First-principles data

At the r2SCAN with HSE06 band edges level, a Li substitutional on Ca (LiCa) in ordered Sr0.8Ca0.2O [I4/m] (in the growth that favours it most) (remark: further charges may be stable) shows an energy of formation for net charge +1 with the electron chemical potential at the VBM of 1.68 eV, an energy of formation for net charge 0 with the electron chemical potential at the VBM of 1.63 eV and an energy of formation for net charge -1 with the electron chemical potential at the VBM of 2.50 eV. According to r2SCAN+U, MgAlCrO4(110) surface [Imma] (a half-occupied layer of Mg termination above AlCrO4) has a surface formation energy of 1.6 J m-2. According to DFT-HSE06, the (110) surface of TeO2 [C2/c] (ending in O over Te, from the bulk band edges) has an E_vac − E_CBM of 2.5 eV. According to r2SCAN with HSE06 band edges, H at an interstitial site (H_i) in Y2O2(O2) [C2/m] (in equilibrium with the phases into which the crystal would decompose) (remark: further charges may be stable) has a defect formation enthalpy with the Fermi energy at midgap of 1.37 eV.